First-principles data

Calculations on an H atom (neighbours In at 1.85 Å (which has 4 O); nearest O at 2.55 and 2.62 Å) with the most spin in its sphere at interstitial H (charge 0; as H on metal; nearest metals In at 1.8 Å, Ga at 3.0 Å, Ga at 3.6 Å, Zn at 3.6 Å and Zn at 4.3 Å) in underdense amorphous InGaZnO<sub>4</sub> of density 4.75 g/cm³ with LAK on r2SCAN geometries (remark: a learned potential made the glass; the structure isn't a minimum in HSE06; this form is never the stable one in HSE06) yield an isotropic ¹H HFCC of 862 MHz, a smallest-magnitude eigenvalue of the ¹H hyperfine matrix of 861 MHz, a ¹H HFCC (intermediate-magnitude principal component) of 863 MHz and a principal ¹H hyperfine coupling constant of greatest magnitude of 863 MHz.

With DFT (r2SCAN), we obtain for an H atom (neighbours Zn at 1.70 Å (which has 4 O), In at 2.02 Å (5 O); nearest O at 2.28 and 2.49 Å) with the most spin in its sphere at interstitial H (charge 0; as H on metal; nearest metals Zn at 1.7 Å, In at 2.0 Å, Zn at 2.8 Å, Zn at 2.9 Å and Zn at 3.0 Å) in amorphous In-Ga-Zn oxide (In:Ga:Zn = 2:1:3) (remark: a learned potential made the glass; the structure isn't a minimum in HSE06; this form is never the stable one in HSE06) an isotropic ¹H HFCC of 688 MHz, a smallest-magnitude eigenvalue of the ¹H hyperfine matrix of 686 MHz, a ¹H HFCC (intermediate-magnitude principal component) of 687 MHz and a principal ¹H hyperfine coupling constant of greatest magnitude of 692 MHz.